Calculated properties

SrZnUO5 (space group C2/c) was studied in r2SCAN shifted to the HSE06 gap, where its long-wavelength index of refraction equals 1.95, its optical dielectric constant equals 3.79, its optical constant n at 589 nm equals 2.00, its birefringence in the long-wavelength limit equals 0.069, its birefringence at a wavelength of 589 nm equals 0.068 and its Abbe's number equals 27. VBaTlS4 (space group P21/m) was studied in r2SCAN+rVV10, where its electron effective mass along b equals 1.2 m₀, its me* at 14° from [10−1] equals 1.7 m₀ and its me* at 3° from [101] equals 4.1 m₀. Bi2NdNa3S6 (space group C2/m) was studied in HSE06 (remark: 4f levels left out), where its calculated Eg^dir equals 3.06 eV. BiAgCaTe3 (space group P21/m) was studied in r2SCAN+rVV10, where its enthalpy of formation equals -0.7 eV atom⁻¹. MgZn2Ga7 (space group Cmmm) was studied in r2SCAN, where its density of electronic states at εF equals 0.32 per eV per atom. Within r2SCAN, Rb3OsH7 (space group P42/mnm) is found to have an average QTAIM charge of Rb of 0.81 e, an average QTAIM charge of Os of 0.47 e and an average QTAIM charge of H of -0.41 e. Within r2SCAN, Cu4Mg (space group I4/m) is found to have a number of electrons in occupied 3d states per Cu atom of 9.8 and a normalized first moment of the occupied Cu 3d projected density of states about EF of -3.09 eV. Within r2SCAN, AlAgMg2 (space group Amm2) is found to have an intraband plasma frequency of 6.51 eV, a vF,rms of 10.2 ×10⁵ m/s, an electrical resistivity times electron MFP of 12.4 ×10⁻¹⁶ Ω m², a minimum plasma frequency of 5.45 eV, a maximum plasma frequency of 7.32 eV and a resistivity scaling figure of merit ρλ for the best axis of 10.0 ×10⁻¹⁶ Ω m². Within r2SCAN+rVV10, BiLa4As2P (space group P2/m) is found to have a N(EF) including spin-orbit coupling of 0.07 per eV per atom. Zn3Au2Pd (space group P4/mmm) was studied in r2SCAN, where its mean atomic volume equals 15 Å³ per atom. Within r2SCAN+rVV10, PdBr4Cl (space group P-1) is found to have a me* at 19° from [11−1] of 4.0 m₀, a me* at 15° from [011] of 9.4 m₀ and a me* at 18° from [1−10] of 22 m₀. Mn6O11F (space group Cm) was studied in r2SCAN+U, where its net magnetic moment μ equals 0.4 Bohr magnetons per atom. Within r2SCAN, InY2La (space group Immm) is found to have an imaginary part of the dielectric constant due to interband transitions at 3 eV of 11 and an imaginary part of the dielectric constant due to interband transitions at 5 eV of 4.8. Al4Pt2LaSi (space group P4/nmm) was studied in r2SCAN, where its elastic tensor component C11 equals 182 GPa, its elastic tensor component C12 equals 88.0 GPa, its elastic tensor component C13 equals 86.8 GPa, its elastic tensor component C33 equals 202 GPa, its elastic tensor component C44 equals 66.9 GPa and its elastic tensor component C66 equals 68.7 GPa. MgCeS3 (space group P21/m) was studied in r2SCAN, where its ΔE_hull equals 74 meV atom⁻¹, its crystal binding energy relative to isolated atoms equals 4.75 eV atom⁻¹ and its D_calc equals 4.06 g/cm3. Pt9IrMg2 (space group P4/mmm) was studied in r2SCAN, where its N_5d(EF) of Ir in states/(eV·Ir atom) equals 1.24 and its N_5d(EF) of Pt in states/(eV·Pt atom) equals 0.89. Within r2SCAN, BiCa3Li2O6 (space group C2/m) is found to have an average QTAIM charge of Li of 0.91 e, an average QTAIM charge of Ca of 1.53 e, an average QTAIM charge of Bi of 2.04 e and an average QTAIM charge of O of -1.41 e. Rh4SrSi3 (space group P4/mmm) was studied in r2SCAN, where its G-modulus equals 66.0 GPa, its E equals 163 GPa, its Poisson's ratio ν equals 0.24, its D_calc equals 7.29 g/cm3, its bulk modulus of elasticity equals 94.1 GPa and its universal anisotropy index A^U equals 0.93. Within HSE06, Bi2InCs3 (space group Ibam) is found to have a calculated Eg^dir of 0.75 eV, a calculated Eg (with SOC) of 0.31 eV and a calculated SOC-corrected minimum direct gap of 0.36 eV. Within HSE06, RhYSb2 (space group P4/nmm) is found to have a maximum absolute local magnetic moment on Rh (atomic-sphere integration) of 0.48 μB. Ta2CaCs2O7 (space group I4/mmm) was studied in r2SCAN, where its enthalpy of formation equals -2.9 eV atom⁻¹. Within r2SCAN, Sn3Ga2Sr3 (space group Cmcm) is found to have a maximum ρλ over the transport axes of 86.5 ×10⁻¹⁶ Ω m². Within r2SCAN, Cm2Ta2O7Cl2 (space group C2/m) is found to have a total magnetization of 0.00 μB per formula unit. AgSrP2O7 (space group P21/c) was studied in r2SCAN shifted to the HSE06 gap, where its calculated blueshift of the absorption onset from the bandgap equals 0.04 eV, its direct absorption edge (α = 10 μm⁻¹) equals 2.43 eV, its 589 nm absorption coefficient due to k-conserving transitions equals 0.00 per μm and its ideal solar cell efficiency for a 0.5 μm thick absorber with direct absorption only equals 12.4 %.